| crystal | space group | theory | result |
|---|---|---|---|
| Sc3CuZn2 | P4/mmm | DFT (r2SCAN) | imaginary part of the interband dielectric function at 3 eV 11; imaginary part of the interband dielectric function at 5 eV 8.6 |
| Ba<sub>3</sub>Al<sub>3</sub>P<sub>5</sub> | R-3c | hybrid DFT (HSE06) | calculated min. direct gap 2.20 eV; calculated band gap including spin-orbit coupling 2.12 eV |
| C<sub>17</sub>H<sub>15</sub>ClO<sub>3</sub>S | P-1 | r²SCAN+rVV10 | m*<sub>DOS</sub> (electrons) 7.9 m0; N<sub>C</sub> (300 K) 5.6e+20 per cm³; E<sub>CB2</sub> − E<sub>CB1</sub> 0.01 eV; m<sub>h</sub> 17 m0; m*<sub>DOS</sub>,h 10 m0; N<sub>V</sub> (300 K) 8.5e+20 per cm³ |
| Cs4BaNp3O12 | Im-3m | r²SCAN+U | E<sub>hull</sub> 49 meV per atom; D<sub>calc</sub> 7.28 g cm⁻³ |
| Sc3Ni6Ga2 | Im-3m | DFT (r2SCAN) | incompressibility 124 GPa |
| La<sub>6</sub>NiGe<sub>2</sub>S<sub>14</sub> | P3 | r²SCAN shifted to the HSE06 gap | long-wavelength limit of the optical refractive index n<sub>∞</sub> 2.47; high-frequency dielectric constant 6.12; refractive index n (λ = 589 nm) 2.61; zero-frequency electronic birefringence Δn(0) 0.021; birefringence at 589 nm 0.026; Abbe no. 14 |
| AgHgSBr | Pmma | r²SCAN + SOC | spin splitting of the valence band 0.00 meV; linear-in-k valence-band spin-splitting parameter 0.00 eV Å; CB spin splitting 0.00 meV; linear spin-splitting coefficient of the conduction band 0.00 eV Å |
| ordered AgGa<sub>0.25</sub>Al<sub>1.75</sub> | P-3m1 | DFT (r2SCAN) | wavelength of the dip in R(λ) 430 nm; R at the reflectance dip 75 % |
| Na<sub>2</sub>LaBiS<sub>4</sub> | P2/m | hybrid DFT (HSE06) | calculated VBM–CBM gap 2.54 eV |
| VFe<sub>2</sub>B<sub>4</sub> | Immm | DFT (r2SCAN) | intraband plasma frequency 2.56 eV; r.m.s. Fermi speed 2.30 ×10⁵ m/s; product of resistivity and mean free path 18.6 ×10⁻¹⁶ Ω m²; minimum unscreened plasma frequency 2.05 eV; maximum plasma frequency 3.04 eV; ρλ product along the best axis 13.2 ×10⁻¹⁶ Ω m² |
| Na<sub>2</sub>SrAg<sub>2</sub>As<sub>2</sub> | R-3m | DFT (r2SCAN) | real part of the dielectric constant at a wavelength of 633 nm 14; absorptive part ε<sub>2</sub> of the complex permittivity for 633 nm light 5.4 |
| Sr<sub>2</sub>NiOsO<sub>6</sub> | R-3 | r²SCAN+U | mean atomic volume 12.2 Å^3/atom |
| Y<sub>2</sub>Sc<sub>3</sub>S<sub>7</sub> | C2/m | DFT (r2SCAN) | unscreened Drude plasma energy 2.08 eV; minimum Drude plasma frequency over polarization directions 0.75 eV; lowest plasmon energy 1.15 eV; interband absorption onset energy 0.90 eV; transparency window width above the plasmon energy 0.00 eV; solar absorptivity of the opaque material 75 % |
| Rb2NaUSe4 | P2/m | hybrid DFT (HSE06) | calculated VBM–CBM gap 1.79 eV |
| MnRhGe | P6<sub>3</sub>/mmc | DFT (r2SCAN) | Mn magnetic moment 3.91 Bohr magnetons; Rh magnetic moment 0.16 Bohr magnetons; Ge magnetic moment -0.07 Bohr magnetons |
| Ti<sub>2</sub>PdAl<sub>3</sub> | P6<sub>3</sub>/mmc | DFT (r2SCAN) | unscreened Drude plasma energy 2.58 eV; minimum Drude plasma frequency over polarization directions 2.28 eV; lowest plasmon energy 17.64 eV; localised surface plasmon Q factor (−ε<sub>1</sub>/ε<sub>2</sub>) for 633 nm light 0.04; solar absorptivity of the opaque material 44 %; daylight transmittance of a 10 nm film 24 % |
| PuB2 | P6/mmm | DFT (r2SCAN) | magnetic moment per atom 0.00 Bohr magnetons per atom |
| Y<sub>8</sub>GeTe<sub>3</sub>S<sub>3</sub> | R-3m | r²SCAN+rVV10 | N(E<sub>F</sub>) including spin-orbit coupling 0.40 per eV per atom |
| Ca<sub>2</sub>Pt<sub>3</sub>ZnGa<sub>4</sub> | P-4m2 | DFT (r2SCAN) | color coordinate L* 86; a* (CIELAB colour) -1; CIELAB yellow-blue coordinate b* 9; C*<sub>ab</sub> 9 |
| Cs<sub>2</sub>RuBr<sub>2</sub>Cl<sub>4</sub> | I4/mmm | r²SCAN+rVV10 | max. atomic-sphere spin moment m<sub>s</sub> 1.36 Bohr magnetons |
| Yb3Zn11 | Immm | DFT (r2SCAN) | number of electrons in occupied 5d states per Yb atom 2.9; occupied Yb 5d band centre relative to E<sub>F</sub> -2.97 eV; number of electrons in occupied 4f states per Yb atom 13.7; occupied Yb 4f band centre relative to E<sub>F</sub> -0.34 eV; number of electrons in occupied 3d states per Zn atom 10; occupied Zn 3d band centre relative to E<sub>F</sub> -7.54 eV |
| TlZnMoF<sub>6</sub> | Imma | r²SCAN+U | number of electrons in occupied 6s states per Tl atom 1.9; occupied Tl 6s band centre relative to the VBM -3.55 eV; number of electrons in occupied 6p states per Tl atom 0.4; occupied Tl 6p band centre relative to the VBM -3.96 eV; number of electrons in occupied 3d states per Zn atom 9.9; occupied Zn 3d band centre relative to the VBM -4.14 eV |
| Li<sub>2</sub>TaNbO<sub>4</sub> | P-6m2 | DFT (r2SCAN) | in-plane electron effective mass m*<sub>ab</sub> 2.1 m0 |
| Hf2TiZn | P4/mmm | DFT (r2SCAN) | intraband plasma frequency 3.12 eV; r.m.s. Fermi speed 2.92 ×10⁵ m/s; product of resistivity and mean free path 15.6 ×10⁻¹⁶ Ω m²; minimum unscreened plasma frequency 2.95 eV; maximum plasma frequency 3.45 eV; ρλ product along the best axis 12.5 ×10⁻¹⁶ Ω m² |